Crystal & Case & Functional & Remark & Result \\
\hline
hydroxylated (101) surface of α-cristobalite SiO2, 4.9 OH nm⁻², all single silanols & reaction O-SiMe2(NMe2)* + H2O → O-SiMe2(OH)* + HNMe2 (co-reactant's ligand exchange; following O-H* + SiMe2(NMe2)2 → O-SiMe2(NMe2)* + HNMe2; the grafted Si is bonded to one O of the surface), surface supercell of 1.63 nm² & r2SCAN+rVV10 & not checked against measurements & binding energy before reaction (negative if bound) -0.76 eV; energy of reaction between isolated reactants and isolated products -0.19 eV; best-site reaction energy including product desorption, from separated reactants to separated products (best of the sites found) -0.47 eV; reaction energy from separated reactants to adsorbed products, before desorption -0.46 eV; E_des (product) 0.27 eV \\
Si0.5Ge0.5(100)-(2×1), with one H on each dimer atom & etch step (*GeH)(*Si)2SiF + HF(g) → (*Si)2SiF2 + *GeH2 (HF breaking the Si-Ge dimer bond), at the Si that starts bonded to F at 1.62, Si at 2.35, Si at 2.36 and Ge at 2.46 Å, whose 2.46 Å bond breaks, 1.22 nm² cell & r2SCAN+rVV10 & not checked against measurements; one random arrangement of the alloy & binding energy of the reactant to the surface (negative if bound) -0.40 eV; E(product) − E(separated reactants) -1.51 eV \\